{"compound": "1T-TaSe₂", "method": "DFT-r2SCAN", "density of states within about 0.4 eV of the Fermi level [states/eV per atom]": 0.473}
{"compound": "BiMnO₃ (bismuth manganese oxide)", "space_group": "Pnma, #62", "system": "(100)-oriented surface, 5.6 Å thick", "method": "DFT-r2SCAN", "electron affinity [eV]": 4.69}
{"compound": "Nb₅Mo₄ intermetallic", "space_group": "I4/mmm, #139", "system": "(110)-oriented surface, 13.6 Å thick", "method": "DFT-r2SCAN", "density of states within about 0.2 eV of the Fermi level [states/eV per atom]": 0.812}
{"compound": "BiKSTe", "space_group": "R3m, #160", "method": "DFT-HSE06", "volume [Å³/atom]": 31.9}
{"compound": "YB₆ (yttrium boride)", "space_group": "Pm3̄m, #221", "system": "substitutional C on the B site, 1 in every 24 substituted", "method": "DFT-PBEsol", "substitution energy [eV]": 1.21}
{"compound": "MoPt2-type Pt₂W", "system": "substitutional Bi on the W site, 1 in every 9 substituted", "method": "N12", "density of states within about 0.4 eV of the Fermi level [states/eV per atom]": 0.546}
{"compound": "Ga₃PtSc₂YGe₂(010) surface", "space_group": "Amm2, #38", "system": "5.9 Å thick", "method": "DFT-HSE06", "remark": "doubtful", "work function [eV]": 3.69}
{"compound": "MgZrSb₂ (magnesium zirconium antimonide)", "space_group": "P3̄m1, #164", "system": "substitutional Ag on the Mg site, 1 in every 9 substituted", "method": "DFT-r2SCAN", "substitution energy [eV]": 1.14}
{"compound": "B₆P₅As", "space_group": "Cm, #8", "system": "neutral vacant P site (site 4 of 5), 24-atom host supercell", "method": "r²SCAN+rVV10", "remark": "doubtful: the cell, or its vacuum, may be too small for this result", "theoretical widest gap near the Fermi level [eV]": 1.117, "theoretical gap between filled and empty levels [eV]": 1.117}
{"compound": "PbVAsO6", "space_group": "P312", "system": "neutral Li interstitial, 27-atom cell", "method": "DFT-PBEsol", "remark": "doubtful: the moment doesn't fit the electron count, so bands are partly filled on this k-mesh", "net spin moment of the cell [μB]": 0.778, "largest spin moment on one atom [μB]": 0.207}
{"compound": "ordered Sr₀.₅Ca₀.₅I₂", "space_group": "P2/m, #10", "method": "HSE06+D3", "volume [Å³/atom]": 44.7}
{"compound": "Pt₃Cu₂ intermetallic", "space_group": "P4/m, #83", "method": "MEAM (force field)", "remark": "without LO-TO splitting", "highest zone-center phonon [cm-1]": 187}
{"compound": "HfNbAu intermetallic", "space_group": "P4/nmm, #129", "system": "(100)-oriented surface, 6.8 Å thick", "method": "DFT-r2SCAN", "surface energy [J/m2]": 2.25}
{"compound": "BiSb₃Se₄Te₂", "system": "substitutional Br on the Te site (next to 1 Bi and 5 Sb) in a sheet, 1 in every 4 substituted", "method": "DFT-PBEsol", "remark": "doubtful", "work function [eV]": 4.54}
{"compound": "Ni₃Sb₂As₂(010) surface", "space_group": "P2₁/c, #14", "system": "6.4 Å thick", "method": "DFT-PBEsol", "work function [eV]": 4.77}
{"compound": "VMoS₂Se₂", "space_group": "P6̄m2, #187", "system": "neutral Mo-on-Se antisite, 24-atom host supercell", "method": "PBEsol+DMFT", "largest lasting moment of a d shell in the paramagnet [μB]": 2.042, "largest instantaneous moment of a d shell [μB]": 2.593}
{"compound": "Zn₆S₅Te", "space_group": "R3, #146", "system": "substitutional Se on the S site (site 3 of 3), 1 in every 20 substituted", "method": "PET-OMat-S (machine-learned potential)", "substitution energy [eV]": 0.25}
{"compound": "Zr₄IrPt intermetallic", "space_group": "P4/mcc, #124", "system": "neutral Pt self-interstitial, 24-atom host supercell", "method": "DFT-HSE06", "remark": "doubtful: the average over energy may be far from the value at the Fermi level itself, and can even change the other way", "density of states within about 0.4 eV of the Fermi level [states/eV per atom]": 0.773}
{"compound": "HfTi₃Mo₄N₄ (hafnium titanium molybdenum nitride)", "space_group": "I4mm, #107", "method": "r²SCAN+D3(BJ)-ATM", "density of states within about 0.4 eV of the Fermi level [states/eV per atom]": 0.495, "energy of mixing from HfMoN and TiMoN in the P4/nmm structure [meV/atom]": 16.35}
{"compound": "Pd₄Ni intermetallic", "space_group": "I4/mmm, #139", "system": "(001)-oriented surface, 9.3 Å thick", "method": "MS1", "magnetic moment [μB/atom]": 0.40}
{"compound": "Pb₂InGa₃O₈ (lead indium gallium oxide)", "space_group": "R3̄m, #166", "method": "MACE-MPA-0+D3(BJ) (machine-learned potential)", "transverse speed of sound in a polycrystal [km/s]": 1.484, "elastic Debye temperature [K]": 211.4}
{"compound": "Ni₃GeSi₂(100) surface", "space_group": "P2₁/m, #11", "system": "11.4 Å thick", "method": "rev-vdW-DF2", "work function [eV]": 4.92}
{"compound": "Cu2ZnSnS4", "space_group": "I-42m", "method": "DFT-PBEsol", "shear modulus (Hill average) [GPa]": 30.25, "Young's modulus (Hill average) [GPa]": 80.54, "elastic constant C11 [GPa]": 103.2, "elastic constant C12 [GPa]": 68.57, "elastic constant C13 [GPa]": 66.81, "elastic constant C33 [GPa]": 104.9}
{"compound": "VN", "space_group": "I41md", "system": "Ni substituting for V, 1 in 18", "method": "PBEsol+DMFT", "largest lasting moment of a d shell in the paramagnet [μB]": 0.188, "largest instantaneous moment of a d shell [μB]": 1.678}